Relaxed structures from a DFT study of As on Ga's site near the interface of Al2O3 on cation-terminated In0.5Ga0.5As(001)

They can include metastable forms and reference structures, such as a clean host or a free molecule. Learned potentials proposed many of the starting structures, and made any amorphous part.

A periodic cell (Al58As49Ga27H2In28O98, charge +1, net moment 1 μB), relaxed in r2SCAN:
262
Lattice="11.849 0 0 0 11.7451 0 0.4268 0.5867 31.418" pbc="T T T"
In 6.535 5.638 0.015
In 0.478 0.11 0.064
Ga 9.104 3.138 0.099
O 7.902 10.602 0.135
Ga 2.676 3.31 0.241
In 11.44 6.61 0.272
In 6.151 0.06 0.463
Ga 2.926 9.164 0.859
Ga 8.993 9.278 0.858
As 4.406 4.735 1.516
As 7.672 1.807 1.663
As 10.279 4.707 1.66
As 7.557 7.464 1.749
As 1.707 1.661 1.827
As 1.569 7.458 1.828
As 10.575 10.773 1.894
As 4.446 10.619 2.008
In 0.075 3.213 3.118
In 5.949 3.265 3.077
Ga 9.048 0.361 3.228
Ga 3.131 6.074 3.189
Ga 8.91 6.065 3.242
In 6.025 8.955 3.286
In 0.112 9.105 3.319
Ga 3.034 0.34 3.394
As 1.722 4.622 4.635
As 7.669 10.527 4.629
As 4.494 1.787 4.718
As 10.343 1.829 4.718
As 7.554 4.617 4.697
As 4.367 7.579 4.737
As 10.33 7.555 4.676
As 1.72 10.534 4.796
In 6.068 0.232 6.13
In 0.131 6.11 6.116
Ga 8.994 9.055 6.127
In 11.922 0.296 6.161
Ga 3.072 3.202 6.155
Ga 8.956 3.215 6.185
In 6.012 6.124 6.17
Ga 3.062 9.067 6.229
As 1.709 1.735 7.631
As 7.63 1.706 7.646
As 4.422 4.654 7.641
As 10.364 4.665 7.623
As 1.69 7.578 7.647
As 7.626 7.608 7.623
As 4.457 10.541 7.644
As 10.347 10.519 7.611
Ga 8.996 0.225 9.086
Ga 3.069 0.258 9.087
In 6.027 3.185 9.096
In 11.943 3.181 9.103
Ga 3.067 6.115 9.088
Ga 9.01 6.14 9.071
In 6.033 9.062 9.11
In 11.93 9.053 9.092
As 7.652 4.666 10.544
As 4.432 1.72 10.572
As 10.371 1.667 10.571
As 1.689 4.678 10.559
As 4.449 7.551 10.565
As 10.365 7.568 10.591
As 1.683 10.531 10.55
As 7.641 10.516 10.583
In 6.076 0.288 12.026
Ga 3.051 3.209 11.986
Ga 9.012 3.175 11.978
Ga 3.039 9.021 11.951
Ga 8.988 9.025 12.032
In 6.083 6.123 12.053
In 11.975 6.118 12.084
In 11.95 11.955 12.088
As 4.431 10.48 13.357
As 1.686 1.786 13.477
As 7.654 1.791 13.51
As 4.451 4.639 13.47
As 10.401 4.562 13.505
As 1.716 7.626 13.546
As 10.327 10.443 13.544
As 7.697 7.549 13.584
Ga 3.087 11.978 14.737
Ga 9.016 0.281 14.913
Ga 3.11 6.106 14.915
In 5.997 9.071 14.876
In 5.983 3.188 15.007
Ga 9.054 5.963 15.005
In 11.946 3.153 15.099
In 11.835 8.918 15.081
As 1.602 10.692 16.2
As 4.5 1.466 16.319
As 7.337 10.836 16.33
As 1.829 4.657 16.428
As 4.518 7.57 16.429
As 10.386 1.547 16.542
As 7.668 4.535 16.528
As 10.534 7.165 16.6
Ga 2.906 9.088 17.427
Ga 3.094 2.904 17.629
As 8.809 9.37 17.584
In 6.51 6.503 17.773
Ga 8.899 2.833 18.011
In 0.482 0.467 18.065
O 1.536 8.016 18.145
In 6.021 0.521 18.33
In 0.679 6.124 18.281
O 7.524 8.332 18.376
O 1.636 2.146 18.596
O 7.843 1.526 18.93
O 4.361 3.362 18.932
H 9.659 3.714 19.033
O 2.77 10.067 19.093
O 8.688 10.36 19.14
O 3.336 6.039 19.505
O 4.292 0.747 19.619
Al 1.324 8.976 19.592
O 5.689 10.292 19.678
O 0.742 4.646 19.783
Al 4.589 4.886 19.758
O 6.064 5.929 19.752
Al 7.19 9.406 19.839
O 11.469 9.38 19.791
O 11.715 11.806 20.013
Al 1.169 2.976 20.084
Al 10.242 10.725 20.178
Al 3.998 10.826 20.154
O 11.857 7.021 20.468
Al 4.38 2.294 20.598
Al 8.025 1.511 20.753
O 11.477 2.545 20.823
O 6.283 2.225 20.896
O 2.294 8.359 20.941
Al 3.102 6.84 21
O 9.591 0.529 21.118
O 2.626 2.967 21.092
O 7.189 8.248 21.187
Al 0.47 5.558 21.256
Al 11.008 8.366 21.313
O 9.558 9.549 21.343
O 4.785 4.077 21.35
Al 6.2 6.744 21.363
O 8.577 3.129 21.5
Al 11.449 0.914 21.685
O 3.202 10.652 21.809
Al 10.307 3.328 21.947
Al 6.72 3.718 21.912
O 7.356 11.939 21.906
O 2.136 5.69 21.998
O 4.559 6.952 21.978
O 4.319 1.233 22.185
O 10.967 4.952 22.232
O 6.944 5.472 22.346
O 1.278 0.965 22.406
Al 3.079 4.117 22.442
O 9.915 7.426 22.454
Al 8.511 8.577 22.492
O 0.341 9.101 22.485
Al 2.166 9.276 22.467
Al 6 1.104 22.618
Al 8.986 11.533 22.823
Al 2.894 12.131 22.837
O 10.868 11.458 23.022
O 11.025 2.325 23.234
O 6.531 2.716 23.356
Al 10.286 6.071 23.5
O 1.622 3.775 23.61
O 2.891 8.119 23.626
O 4.184 4.767 23.693
O 8.579 9.985 23.654
Al 1.084 2.086 23.819
Al 3.823 6.58 23.817
O 7.629 7.711 23.817
Al 11.817 10.244 23.814
O 8.842 1.204 23.948
Al 7.263 6.019 24.049
O 1.8 10.349 24.063
O 8.956 5.202 24.231
O 6.19 0.474 24.374
O 2.818 1.305 24.376
O 11.774 6.389 24.433
Al 7.334 1.805 24.615
Al 1.199 5.136 24.734
O 5.321 6.839 24.709
Al 10.326 1.698 24.905
Al 2.419 8.999 25.096
Al 8.198 8.957 25.092
O 12.106 1.468 25.237
Al 5.057 4.628 25.239
O 6.812 4.791 25.239
O 2.654 5.963 25.246
O 11.035 9.567 25.23
O 6.38 9.557 25.379
O 9.493 7.572 25.542
Al 8.553 4.16 25.705
Al 11.424 7.787 25.71
O 10.258 3.379 25.772
Al 3.715 1.458 25.902
Al 5.42 8.175 25.89
Al 6.098 11.232 25.855
O 4.657 3.014 25.964
O 7.849 2.54 26.075
O 1.264 8.329 26.213
O 3.75 8.765 26.206
O 9.762 0.51 26.262
O 1.057 4.316 26.307
O 4.589 11.794 26.54
O 8.611 9.71 26.689
Al 10.302 10.519 26.701
Al 0.757 1.056 26.846
O 4.555 5.357 26.889
Al 2.644 5.111 27.025
O 11.159 6.572 27.047
O 2.412 1.49 27.133
Al 11.438 3.676 27.09
Al 9.394 6.659 27.051
O 6.595 7.477 27.069
O 12.11 11.181 27.058
O 6.965 12.062 27.2
O 8.74 5.05 27.252
Al 8.478 1.284 27.37
Al 2.621 8.103 27.595
Al 4.883 3.661 27.739
O 11.562 2.077 27.866
O 1.938 6.46 27.979
Al 7.646 8.844 28.031
Al 5.623 6.335 28.117
O 3.13 3.813 28.207
O 10.836 9.454 28.206
Al 12.127 6.212 28.448
O 4.189 7.561 28.393
O 6.064 9.716 28.424
Al 5.437 12.096 28.363
O 4.936 2.086 28.465
O 8.822 2.669 28.539
O 6.288 4.616 28.469
O 8.879 7.472 28.46
Al 12.227 10.417 28.617
Al 8.034 4.222 28.722
O 11.77 4.5 28.687
O 1.977 9.529 28.683
Al 3.103 1.953 28.768
O 9.257 12.049 28.811
Al 10.576 1.415 29.229
O 3.732 11.901 29.153
Al 5.208 8.567 29.423
Al 10.004 8.478 29.46
O 8.447 9.506 29.517
O 6.206 7.118 29.735
O 11.447 7.189 29.677
O 11.767 11.774 29.717
Al 3.038 10.473 29.766
Al 8.101 11.164 29.795
O 6.541 12.024 29.835
O 1.734 2.134 29.917
Al 0.652 3.54 30.025
O 8.339 4.752 30.436
O 10.905 2.68 30.569
O 4.192 9.376 30.581
H 4.139 3.251 30.683
O 1.505 4.653 31.071
O 10.469 8.815 31.18
O 2.148 10.771 31.251

A periodic cell (Al58As49Ga27H2In28O98, charge +1, net moment 1 μB), relaxed in r2SCAN:
262
Lattice="11.849 0 0 0 11.7451 0 0.4268 0.5867 31.418" pbc="T T T"
In 6.537 5.659 0.013
In 0.526 0.091 0.106
Ga 9.089 3.128 0.068
O 7.897 10.576 0.149
Ga 2.69 3.328 0.252
In 11.429 6.603 0.268
In 6.15 0.05 0.465
Ga 2.955 9.143 0.872
Ga 8.998 9.265 0.876
As 4.408 4.758 1.516
As 7.667 1.811 1.649
As 10.265 4.7 1.647
As 1.722 1.682 1.842
As 1.563 7.457 1.827
As 7.551 7.47 1.766
As 10.579 10.775 1.895
As 4.447 10.625 2.019
In 0.069 3.23 3.121
In 5.952 3.279 3.074
Ga 9.05 0.376 3.225
Ga 3.125 6.087 3.198
Ga 8.912 6.07 3.246
In 6.029 8.972 3.306
In 0.119 9.112 3.327
Ga 3.04 0.353 3.409
As 1.713 4.641 4.641
As 7.668 10.555 4.634
As 4.496 1.81 4.723
As 10.336 1.85 4.718
As 7.549 4.635 4.7
As 4.358 7.6 4.743
As 10.327 7.572 4.679
As 1.715 10.555 4.803
In 6.07 0.263 6.144
In 0.13 6.137 6.129
Ga 8.993 9.084 6.13
In 11.918 0.323 6.167
Ga 3.068 3.227 6.16
Ga 8.952 3.241 6.193
In 6.011 6.151 6.176
Ga 3.059 9.095 6.242
As 1.699 1.769 7.634
As 4.413 4.688 7.641
As 10.357 4.699 7.631
As 7.619 7.647 7.624
As 10.334 10.559 7.614
As 7.621 1.746 7.659
As 1.68 7.617 7.66
As 4.45 10.578 7.653
Ga 3.058 0.299 9.096
Ga 8.99 0.269 9.1
In 6.018 3.234 9.109
In 11.938 3.217 9.114
Ga 3.066 6.154 9.094
Ga 9.006 6.187 9.078
In 6.031 9.104 9.122
In 11.915 9.1 9.101
As 10.358 1.717 10.586
As 4.416 1.771 10.576
As 1.681 4.725 10.561
As 7.639 4.727 10.55
As 4.448 7.59 10.571
As 10.346 7.627 10.604
As 1.661 10.582 10.558
As 7.632 10.568 10.596
Ga 3.023 9.06 11.941
In 6.062 0.347 12.032
Ga 9.002 3.244 11.986
Ga 3.044 3.265 11.996
In 11.931 0.261 12.111
In 6.098 6.193 12.083
In 11.971 6.177 12.079
Ga 8.97 9.084 12.064
As 4.399 10.534 13.332
As 1.66 1.861 13.487
As 7.632 1.866 13.508
As 4.456 4.699 13.477
As 10.361 4.671 13.5
As 1.713 7.673 13.548
As 7.681 7.631 13.64
As 10.314 10.495 13.579
Ga 3.064 0.283 14.715
Ga 8.97 0.349 14.915
Ga 3.119 6.165 14.921
In 5.948 9.171 14.895
In 5.985 3.268 15.035
In 11.908 3.273 15.072
Ga 9.113 6.091 15.078
In 11.818 8.925 15.099
As 1.583 10.732 16.169
As 4.506 1.488 16.285
As 7.309 10.9 16.342
As 1.836 4.705 16.422
As 10.326 1.691 16.484
As 4.49 7.662 16.481
As 7.66 4.651 16.56
As 10.621 7.197 16.726
As 8.879 9.262 17.345
Ga 2.871 9.192 17.477
Ga 3.039 2.87 17.562
In 6.524 6.641 17.826
In 0.327 0.5 17.921
Ga 8.856 2.914 18.012
O 1.446 8.212 18.249
In 6.027 0.524 18.287
In 1.032 6.15 18.438
O 9.67 10.425 18.356
O 1.614 2.07 18.534
O 7.652 8.453 18.495
O 7.829 1.543 18.911
O 4.245 3.38 18.9
H 9.613 3.722 19.096
O 2.817 10.178 19.154
O 3.109 6.083 19.501
O 4.404 0.771 19.662
Al 4.402 4.91 19.707
O 5.875 5.928 19.704
Al 1.336 9.214 19.684
O 0.728 4.502 19.78
O 5.758 10.27 19.775
O 11.799 11.662 19.901
Al 1.174 2.844 20.05
Al 7.206 9.304 20.04
Al 10.207 10.623 20.038
O 11.453 9.3 20.207
Al 4.098 10.856 20.21
O 12.041 6.855 20.539
Al 4.386 2.354 20.594
Al 8.036 1.504 20.704
O 8.787 9.688 20.846
O 6.306 2.369 20.907
O 11.498 2.425 20.852
O 9.61 0.461 20.997
O 2.276 8.441 20.992
O 2.566 2.832 21.12
Al 2.931 6.84 21.058
O 4.567 4.141 21.299
Al 0.469 5.34 21.285
O 6.984 8.044 21.257
Al 6.026 6.581 21.363
Al 11.503 0.735 21.546
O 8.655 3.064 21.531
Al 11.323 8.12 21.485
O 3.285 10.672 21.867
O 7.36 12.027 21.896
Al 10.365 3.232 21.995
Al 6.954 3.667 21.981
O 4.416 6.852 21.99
O 2.082 5.612 22.054
O 4.348 1.295 22.203
O 10.899 4.91 22.242
O 1.257 0.859 22.426
Al 3.066 4.053 22.438
O 6.893 5.405 22.358
O 9.907 7.504 22.354
Al 8.387 8.531 22.365
Al 6.01 1.142 22.644
Al 2.263 9.298 22.557
O 0.448 8.919 22.723
Al 8.985 11.498 22.715
O 10.882 11.264 22.816
Al 2.928 12.17 22.832
O 11.033 2.292 23.315
O 6.625 2.695 23.405
Al 10.216 6.103 23.496
O 8.618 9.923 23.507
O 1.584 3.717 23.603
O 4.17 4.689 23.731
O 2.978 8.126 23.678
Al 1.032 2.028 23.81
Al 3.815 6.519 23.836
O 7.683 7.673 23.8
Al 11.862 10.233 23.846
O 8.91 1.076 23.951
Al 7.169 6.025 24.073
O 1.847 10.359 24.117
O 8.907 5.193 24.212
O 2.816 1.303 24.377
O 11.746 6.369 24.391
O 6.207 12.185 24.371
Al 7.413 1.704 24.617
O 5.37 6.838 24.631
Al 1.17 5.1 24.705
Al 10.325 1.68 24.964
Al 8.259 8.945 25.016
Al 2.455 8.991 25.134
O 12.1 1.36 25.242
Al 5.063 4.493 25.239
O 2.617 5.949 25.216
O 11.036 9.587 25.246
O 6.793 4.759 25.257
O 6.416 9.543 25.327
O 9.545 7.549 25.481
Al 8.542 4.147 25.697
Al 11.452 7.775 25.688
O 10.27 3.372 25.791
Al 5.452 8.162 25.835
Al 3.709 1.405 25.907
Al 6.113 11.201 25.861
O 7.899 2.502 26.04
O 4.676 2.93 25.995
O 1.277 8.319 26.219
O 3.785 8.717 26.234
O 9.766 0.5 26.32
O 1.052 4.288 26.293
O 4.595 11.748 26.538
O 8.625 9.685 26.637
Al 10.311 10.507 26.718
O 4.536 5.317 26.842
Al 0.765 1.018 26.86
Al 2.635 5.081 27
O 11.174 6.562 27.029
Al 9.41 6.653 27.013
O 6.583 7.455 27.037
O 2.416 1.455 27.14
Al 11.447 3.655 27.107
O 12.128 11.148 27.089
O 8.721 5.061 27.231
O 6.976 12.048 27.203
Al 8.475 1.296 27.415
Al 2.642 8.062 27.614
Al 4.869 3.635 27.757
O 11.57 2.048 27.876
O 1.939 6.428 27.965
Al 7.64 8.836 27.991
Al 5.607 6.325 28.094
O 3.118 3.786 28.197
O 10.831 9.444 28.213
Al 12.127 6.199 28.443
O 4.187 7.511 28.43
O 8.883 7.476 28.412
O 6.046 9.698 28.375
Al 5.441 12.067 28.369
O 4.934 2.062 28.491
O 8.7 2.693 28.535
O 6.25 4.625 28.471
Al 0.401 10.364 28.632
Al 7.997 4.257 28.716
O 11.776 4.486 28.69
O 1.995 9.481 28.701
Al 3.103 1.924 28.776
O 9.277 12.082 28.869
O 3.729 11.871 29.149
Al 10.675 1.332 29.274
Al 9.987 8.465 29.45
Al 5.226 8.553 29.413
O 8.436 9.507 29.476
O 6.251 7.126 29.707
O 11.443 7.181 29.666
O 11.822 11.717 29.747
Al 3.053 10.443 29.778
Al 8.114 11.159 29.812
O 6.539 11.984 29.839
O 1.732 2.112 29.922
Al 0.661 3.529 30.035
O 8.335 4.782 30.426
O 10.912 2.659 30.559
O 4.224 9.36 30.586
H 4.136 3.258 30.683
O 1.511 4.649 31.071
O 10.445 8.799 31.17
O 2.174 10.747 31.265

A periodic cell (Al58As49Ga27H2In28O98), relaxed in r2SCAN:
262
Lattice="11.849 0 0 0 11.7451 0 0.4268 0.5867 31.418" pbc="T T T"
In 6.536 5.628 0.019
In 0.465 0.123 0.055
Ga 9.105 3.139 0.101
O 7.897 10.606 0.127
Ga 2.67 3.307 0.236
In 11.447 6.598 0.269
In 6.147 0.062 0.46
Ga 8.986 9.276 0.845
Ga 2.913 9.171 0.855
As 4.406 4.72 1.515
As 7.675 1.801 1.663
As 10.282 4.699 1.659
As 7.558 7.455 1.745
As 1.704 1.653 1.821
As 1.572 7.451 1.823
As 10.572 10.763 1.887
As 4.447 10.609 2.006
In 0.069 3.195 3.122
In 5.947 3.248 3.082
Ga 9.045 0.341 3.229
Ga 3.131 6.059 3.187
Ga 8.908 6.051 3.241
In 6.02 8.937 3.286
In 0.103 9.088 3.316
Ga 3.029 0.322 3.391
As 1.725 4.598 4.629
As 7.669 10.5 4.625
As 4.494 1.76 4.715
As 10.345 1.801 4.719
As 7.558 4.595 4.695
As 10.333 7.527 4.673
As 4.37 7.552 4.737
As 1.719 10.508 4.791
In 6.063 0.197 6.132
In 0.13 6.076 6.118
Ga 8.99 9.019 6.127
In 11.921 0.261 6.169
Ga 3.07 3.17 6.155
Ga 8.955 3.182 6.189
In 6.013 6.092 6.178
Ga 3.057 9.034 6.231
As 1.712 1.698 7.631
As 7.631 1.664 7.641
As 4.425 4.612 7.638
As 10.371 4.625 7.621
As 1.691 7.536 7.646
As 7.63 7.572 7.626
As 4.457 10.5 7.642
As 10.349 10.468 7.604
Ga 3.068 0.212 9.093
In 6.025 3.136 9.101
In 11.943 3.133 9.113
Ga 3.07 6.067 9.092
Ga 9.018 6.095 9.077
In 6.025 9.015 9.122
In 11.924 8.998 9.102
Ga 8.993 11.912 9.081
As 7.663 4.612 10.531
As 1.687 10.47 10.543
As 10.378 1.588 10.553
As 4.439 1.664 10.574
As 1.695 4.627 10.56
As 4.449 7.494 10.569
As 10.367 7.514 10.607
As 7.639 10.466 10.583
In 6.073 0.225 12.048
Ga 3.056 3.149 11.993
Ga 9.017 3.093 11.955
Ga 3.034 8.962 11.967
In 6.111 6.077 12.051
In 11.988 6.06 12.105
Ga 8.972 8.968 12.053
In 11.943 11.87 12.092
As 4.476 4.586 13.447
As 4.442 10.397 13.37
As 1.702 1.686 13.459
As 7.659 1.736 13.509
As 10.421 4.445 13.459
As 7.704 7.48 13.603
As 1.709 7.584 13.574
As 10.318 10.38 13.557
Ga 3.076 11.871 14.756
Ga 3.173 6.079 14.902
In 6.003 9.008 14.931
Ga 9.011 11.974 14.939
In 5.973 3.121 15.011
Ga 9.113 5.84 14.971
In 11.954 3.035 15.075
In 11.757 8.804 15.131
As 1.569 10.59 16.203
As 4.506 1.376 16.319
As 1.914 4.527 16.317
As 7.362 10.769 16.354
As 7.661 4.486 16.505
As 4.517 7.524 16.5
As 10.416 1.464 16.572
As 10.326 7.136 16.626
Ga 2.822 8.998 17.519
Ga 3.137 2.845 17.624
As 8.936 9.457 17.688
In 6.644 6.543 17.773
In 0.535 5.986 17.918
Ga 8.906 2.805 17.974
In 0.568 0.378 18.123
O 1.457 7.864 18.174
In 6.036 0.462 18.338
O 7.604 8.368 18.428
O 1.635 2.16 18.581
O 7.835 1.537 18.929
O 4.397 3.36 18.916
H 9.678 3.695 18.987
O 2.679 10.016 19.098
O 8.586 10.462 19.28
O 3.46 6.08 19.49
O 4.268 0.741 19.615
O 0.719 4.762 19.68
Al 4.67 4.896 19.721
Al 1.097 8.651 19.693
O 5.62 10.269 19.659
O 6.16 5.931 19.756
Al 7.15 9.442 19.842
O 11.334 9.407 19.807
Al 1.165 3.075 20.021
O 11.697 11.834 20.05
Al 3.918 10.805 20.11
Al 10.186 10.806 20.204
Al 4.379 2.307 20.571
O 11.937 7.221 20.579
Al 8.031 1.544 20.748
O 11.502 2.62 20.799
O 6.286 2.235 20.896
O 2.623 3.037 21.042
Al 3.176 6.863 20.974
O 2.342 8.368 20.956
O 9.608 0.625 21.154
Al 0.502 5.659 21.175
O 7.193 8.304 21.217
O 4.817 4.105 21.33
Al 6.237 6.771 21.357
Al 10.95 8.496 21.406
O 8.576 3.187 21.477
O 9.551 9.721 21.5
Al 11.455 0.984 21.686
O 3.194 10.695 21.809
Al 10.317 3.397 21.904
Al 6.724 3.751 21.894
O 2.163 5.719 21.941
O 7.363 11.96 21.903
O 4.603 6.992 21.995
O 10.982 5.039 22.148
O 4.312 1.295 22.18
O 1.284 1.021 22.404
Al 3.094 4.159 22.405
O 6.971 5.502 22.35
O 9.873 7.498 22.471
Al 8.464 8.657 22.543
O 0.353 9.2 22.502
Al 2.181 9.313 22.454
Al 6.002 1.143 22.59
Al 2.898 0.431 22.825
Al 8.999 11.541 22.82
O 10.88 11.551 23.091
O 11.031 2.405 23.212
O 6.537 2.755 23.344
Al 10.309 6.11 23.455
O 1.635 3.827 23.591
O 2.896 8.158 23.632
O 4.189 4.809 23.672
O 8.537 10.042 23.732
Al 1.098 2.143 23.807
Al 3.834 6.622 23.798
Al 11.848 10.329 23.846
O 8.838 1.241 23.935
O 7.608 7.746 23.853
Al 7.316 6.037 24.037
O 1.825 10.401 24.089
O 8.997 5.234 24.219
O 6.18 0.512 24.362
O 2.824 1.355 24.368
O 11.779 6.43 24.413
Al 7.333 1.838 24.598
Al 1.207 5.174 24.719
O 5.297 6.848 24.749
Al 10.335 1.713 24.861
Al 2.426 9.036 25.099
Al 8.182 8.984 25.136
O 12.115 1.509 25.22
Al 5.069 4.708 25.225
O 6.836 4.83 25.231
O 2.661 5.99 25.246
O 11.042 9.602 25.232
O 6.365 9.583 25.412
O 9.49 7.611 25.561
Al 8.571 4.179 25.693
Al 11.424 7.822 25.705
O 10.261 3.392 25.759
Al 6.092 11.271 25.838
Al 3.724 1.508 25.887
O 4.662 3.071 25.948
Al 5.413 8.194 25.913
O 7.844 2.566 26.069
O 9.769 0.531 26.244
O 1.267 8.356 26.211
O 3.748 8.801 26.221
O 1.057 4.348 26.292
O 4.59 11.839 26.535
O 8.612 9.736 26.722
Al 10.302 10.545 26.701
Al 0.763 1.086 26.828
O 4.564 5.393 26.9
Al 2.65 5.14 27.01
O 11.168 6.595 27.036
O 2.417 1.525 27.121
Al 11.441 3.696 27.072
Al 9.404 6.678 27.055
O 6.605 7.5 27.084
O 12.115 11.212 27.052
O 8.758 5.064 27.247
O 6.965 12.086 27.191
Al 8.484 1.3 27.345
Al 2.624 8.13 27.594
Al 4.888 3.693 27.721
O 11.569 2.1 27.854
O 1.947 6.484 27.975
Al 5.631 6.354 28.125
Al 7.657 8.855 28.053
O 3.133 3.842 28.196
O 10.85 9.471 28.204
Al 12.136 6.229 28.435
O 4.196 7.588 28.395
Al 5.442 12.136 28.353
O 4.938 2.12 28.453
O 8.848 2.678 28.528
O 6.304 4.633 28.461
O 8.891 7.479 28.473
O 6.088 9.729 28.461
Al 12.234 10.447 28.61
Al 8.048 4.231 28.712
O 11.773 4.519 28.674
O 1.983 9.559 28.68
Al 3.106 1.985 28.756
O 9.256 12.057 28.791
O 3.74 11.93 29.149
Al 10.56 1.446 29.207
Al 5.213 8.581 29.437
Al 10.024 8.491 29.461
O 8.47 9.517 29.531
O 6.202 7.124 29.749
O 11.463 7.201 29.672
O 11.758 11.8 29.708
Al 3.046 10.5 29.762
Al 8.1 11.177 29.783
O 6.548 12.057 29.826
O 1.736 2.152 29.906
Al 0.65 3.554 30.012
O 8.343 4.75 30.431
O 10.904 2.695 30.559
O 4.19 9.394 30.582
H 4.132 3.252 30.674
O 1.502 4.662 31.067
O 10.479 8.811 31.185
O 2.148 10.79 31.244
